HSE06 ΔSCF on r2SCAN+rVV10 geometries gives a Xe atom (no bond to the surface) of reacted XeF2 (split into Xe (with no bond to the surface), F (with no bond to the surface) and F (on Al)) on AlN(0001) with NH3 adsorbed on a quarter of the first-layer Al atoms and NH2 on all the others (coverage 1.00 per nm²) (remark: not checked against measurements; the slab has an unscreened polarization field; other products may be lower) a Xe 3d5/2 CLS relative to Xe coordinated to 2 F in an isolated XeF2 molecule of -5.22 eV.
PBEsol ΔSCF on r2SCAN+rVV10 geometries gives a Xe atom (no bond to the surface) of reacted XeF2 (split into Xe (with no bond to the surface) and 2 × F (on Ge)) on pristine p(2×2)-reconstructed Ge(100) with buckled dimers (coverage 0.78 per nm²) (remark: not checked against measurements; other products may be lower) a Xe 3d5/2 CLS relative to Xe coordinated to 2 F in an isolated XeF2 molecule of -4.41 eV.
RPBE ΔSCF on r2SCAN+rVV10 geometries gives a Xe atom (no bond to the surface) of reacted XeF2 (split into Xe (with no bond to the surface) and 2 × F (on Al)) on clean NiAl(110) (coverage 1.08 per nm²) (remark: not checked against measurements; other products may be lower; the hole is probably overscreened in this small cell) a ΔBE(Xe 3d5/2) vs. Xe bonded to 2 F in gas-phase XeF2, after adding the work function Φ of the adsorbate-free surface of -4.44 eV.
r2SCAN ΔSCF on r2SCAN+rVV10 geometries predicts that a Xe atom (no bond to the surface) of reacted XeF2 (split into Xe (with no bond to the surface), F (on Si) and F (on Ge)) on Si0.5Ge0.5(100)-2×1 with 1 ML of H (one on every dimer atom) (coverage 0.82 per nm²) (remark: not checked against measurements; one random arrangement of the alloy; other products may be lower) has a Xe 3d5/2 CLS relative to Xe coordinated to 2 F in an isolated XeF2 molecule of -4.56 eV, a Xe 3d5/2 initial-state shift vs. Xe bound to 2 F in XeF2(g) of -3.34 eV and a Xe 3d5/2 final-state shift (screening part only) vs. Xe bonded to 2 F in XeF2(g) of -1.22 eV.
RPBE ΔSCF on r2SCAN+rVV10 geometries gives a Xe atom (bonded to Ru of the surface) of reacted XeF2 (split into Xe (on Ru) and 2 × F (on Ru)) on clean Ru(0001) (coverage 0.99 per nm²) (remark: not checked against measurements; other products may be lower) a ΔBE(Xe 3d5/2) vs. Xe bonded to 2 F in gas-phase XeF2, after adding the work function Φ of the adsorbate-free surface of -4.46 eV.
r2SCAN ΔSCF on r2SCAN+rVV10 geometries gives a Xe atom (no bond to the surface) of reacted XeF2 (split into Xe (with no bond to the surface) and 2 × F (on Si)) on 2×1-reconstructed Si(100) slab with both atoms of every dimer singly H-terminated (coverage 0.85 per nm²) (remark: not checked against measurements; other products may be lower) a Xe 3d5/2 CLS relative to Xe coordinated to 2 F in an isolated XeF2 molecule of -4.47 eV, a Xe 3d5/2 initial-state shift vs. Xe bound to 2 F in XeF2(g) of -3.34 eV and a Xe 3d5/2 final-state shift (screening part only) vs. Xe bonded to 2 F in XeF2(g) of -1.13 eV.